Simulation summary

scalar-relativistic Hartree-Fock gives the isolated neutral H–He diatomic system (lowest electronic state found, relative to the separate atoms) (remark: not checked against measurements) a pair potential V(r) at r = 1.2 Å of 1.271 eV, a pair potential V(r) at r = 1.3 Å of 0.957 eV, a pair potential V(r) at r = 1.4 Å of 0.717 eV, a pair potential V(r) at r = 1.5 Å of 0.533 eV, a pair potential V(r) at r = 1.6 Å of 0.395 eV and a pair potential V(r) at r = 1.8 Å of 0.214 eV.
scalar-relativistic MP2 predicts that the isolated neutral Cu–Zr diatomic system (lowest electronic state found, relative to the separate atoms) (remark: not checked against measurements) has a pair potential V(r) at r = 0.8 Å of 313.2 eV, a pair potential V(r) at r = 0.9 Å of 186.2 eV and a pair potential V(r) at r = 2.2 Å of -1.437 eV.
scalar-relativistic PBE0 predicts that the isolated neutral Pd–Ta diatomic system (lowest electronic state found, relative to the separate atoms) (remark: not checked against measurements) has a pair potential V(r) at r = 0.9 Å of 383.4 eV and a pair potential V(r) at r = 1 Å of 230.1 eV.
scalar-relativistic MP2 predicts that the isolated neutral Li–Hg diatomic system (lowest electronic state found, relative to the separate atoms) (remark: not checked against measurements) has a pair potential V(r) at r = 0.7 Å of 146.4 eV, a pair potential V(r) at r = 0.8 Å of 93.56 eV, a pair potential V(r) at r = 0.9 Å of 60.85 eV, a pair potential V(r) at r = 1 Å of 40.16 eV, a pair potential V(r) at r = 1.1 Å of 27.00 eV and a pair potential V(r) at r = 1.2 Å of 18.52 eV.
scalar-relativistic LDA predicts that an isolated pair of neutral B and Sc atoms (lowest electronic state found, relative to the separate atoms) (remark: not checked against measurements) has a pair potential V(r) at r = 1.4 Å of 0.652 eV, a pair potential V(r) at r = 1.5 Å of -0.634 eV, a pair potential V(r) at r = 1.6 Å of -1.464 eV and a pair potential V(r) at r = 1.8 Å of -2.728 eV.
scalar-relativistic Hartree-Fock gives the isolated neutral Fe–Ge diatomic system (lowest electronic state found, relative to the separate atoms) (remark: not checked against measurements) a pair potential V(r) at r = 0.25 Å of 8752.1 eV, a pair potential V(r) at r = 0.3 Å of 5693.7 eV, a pair potential V(r) at r = 0.35 Å of 3920.3 eV, a pair potential V(r) at r = 0.4 Å of 2647.3 eV, a pair potential V(r) at r = 0.45 Å of 1825.5 eV and a pair potential V(r) at r = 0.5 Å of 1297.6 eV.
scalar-relativistic ωB97M-V predicts that the isolated neutral Al–Ni diatomic system (lowest electronic state found, relative to the separate atoms) (remark: not checked against measurements) has a pair potential V(r) at r = 0.2 Å of 6966.3 eV, a pair potential V(r) at r = 0.25 Å of 4442.3 eV, a pair potential V(r) at r = 0.3 Å of 2902.4 eV, a pair potential V(r) at r = 0.35 Å of 1957.5 eV, a pair potential V(r) at r = 0.4 Å of 1366.5 eV and a pair potential V(r) at r = 0.45 Å of 979.9 eV.
scalar-relativistic MP2 predicts that an isolated pair of neutral Au and Hg atoms (lowest electronic state found, relative to the separate atoms) (remark: not checked against measurements) has a pair potential V(r) at r = 2.6 Å of -0.610 eV.
scalar-relativistic r2SCAN predicts that the isolated neutral K–Tl diatomic system (lowest electronic state found, relative to the separate atoms) (remark: not checked against measurements) has a pair potential V(r) at r = 0.7 Å of 718.9 eV, a pair potential V(r) at r = 0.8 Å of 435.1 eV and a pair potential V(r) at r = 0.9 Å of 273.8 eV.
scalar-relativistic PBE0 predicts that the isolated neutral Si–Cs diatomic system (lowest electronic state found, relative to the separate atoms) (remark: not checked against measurements) has a pair potential V(r) at r = 0.6 Å of 842.0 eV, a pair potential V(r) at r = 0.7 Å of 513.5 eV, a pair potential V(r) at r = 0.8 Å of 324.2 eV, a pair potential V(r) at r = 0.9 Å of 216.0 eV, a pair potential V(r) at r = 1 Å of 150.0 eV and a pair potential V(r) at r = 1.1 Å of 106.4 eV.
scalar-relativistic MP2 gives the isolated neutral Tc–I diatomic system (lowest electronic state found, relative to the separate atoms) (remark: not checked against measurements) a pair potential V(r) at r = 0.8 Å of 643.6 eV, a pair potential V(r) at r = 0.9 Å of 408.9 eV, a pair potential V(r) at r = 1 Å of 267.4 eV, a pair potential V(r) at r = 1.1 Å of 176.5 eV, a pair potential V(r) at r = 1.2 Å of 116.1 eV and a pair potential V(r) at r = 1.3 Å of 76.59 eV.
scalar-relativistic LDA predicts that the isolated neutral Kr–Pb diatomic system (lowest electronic state found, relative to the separate atoms) (remark: not checked against measurements) has a pair potential V(r) at r = 0.8 Å of 678.1 eV, a pair potential V(r) at r = 0.9 Å of 420.2 eV and a pair potential V(r) at r = 1 Å of 266.4 eV.